Calculated properties

crystal; symmetry; case; method; remark; result
K₂NaZnF₆; I4/m, No. 87; -; DFT-PBEsol; -; D(E) averaged from about 0.4 eV below to about 0.4 eV above EF 0.603 states/eV per atom
Pd5HgP; P4/mmm; -; DFT-HSE06; -; D(E) averaged from about 0.4 eV below to about 0.4 eV above EF 0.281 states/eV per atom
Ir₃S₈; R3̄, No. 148; -; DFT-PBEsol; -; D(E) averaged from about 0.4 eV below to about 0.4 eV above EF 0.271 states/eV per atom
BaAl₄; I4/mmm, No. 139; K substituting for Ba, doped with 11.1% potassium; DFT-PBEsol; -; D(E) averaged from about 0.4 eV below to about 0.4 eV above EF 0.277 states/eV per atom
SrLa3Zn2; P4/mmm; Cu substituting for Zn, 1 in 8; BEEF-vdW; -; "D(E) averaged from about 0.4 eV below to about 0.4 eV above EF 1.306 states/eV per atom; maximum local spin moment 0.003 μ_B"
La2PtAl3; R-3m; Zn substituting for Al, 1 in 12; TM; -; D(E) averaged from about 0.4 eV below to about 0.4 eV above EF 0.591 states/eV per atom
SrMg₂Cu₂Sn₂; R3̄m, No. 166; Ag substituting for Mg, 1 out of 8; DFT-HSE06; -; D(E) averaged from about 0.4 eV below to about 0.4 eV above EF 0.173 states/eV per atom
WPd₂; Immm, No. 71; -; DFT-HSE06; -; D(E) averaged from about 0.4 eV below to about 0.4 eV above EF 0.421 states/eV per atom
Ca3Pd7Ag2; C2/m; -; TM; -; D(E) averaged from about 0.4 eV below to about 0.4 eV above EF 0.486 states/eV per atom
BaCa3Pd8; P3m1; neutral Pd vacancy (site 1 of 4), 36-atom cell; DFT-PBEsol; -; D(E) averaged from about 0.4 eV below to about 0.4 eV above EF 0.405 states/eV per atom
Pt₅ZnAs; P4/mmm, No. 123; -; DFT-HSE06; -; D(E) averaged from about 0.4 eV below to about 0.4 eV above EF 0.338 states/eV per atom
NiCu₂Al; P4/mmm, No. 123; Hg substituting for Al, 1 out of 8; r²SCAN+SOC; -; D(E) averaged from about 0.4 eV below to about 0.4 eV above EF 0.398 states/eV per atom
Ta₂TiC₃; Pmmm, No. 47; -; rev-vdW-DF2; -; D(E) averaged from about 0.4 eV below to about 0.4 eV above EF 0.320 states/eV per atom
Au4Cu; I4/mmm; -; DFT-HSE06; doubtful: the k-mesh, or the interpolation on it, may be too coarse; D(E) averaged from about 0.4 eV below to about 0.4 eV above EF 0.210 states/eV per atom
Ga₃Al₃N₄As₂; P3m1, No. 156; neutral vacancy on the N sublattice (site 4 of 4), calculated in a cell of 36 atoms; r²SCAN+SOC; -; D(E) averaged from about 0.4 eV below to about 0.4 eV above EF 0.177 states/eV per atom
Ti₂Pt₃S₅Se₅; P3m1, No. 156; neutral vacancy on the S sublattice (site 2 of 5), calculated in a cell of 45 atoms; HSE06+D3(BJ); doubtful: the average over energy may be far from the value at the Fermi level itself, and can even change the other way; D(E) averaged from about 0.4 eV below to about 0.4 eV above EF 0.174 states/eV per atom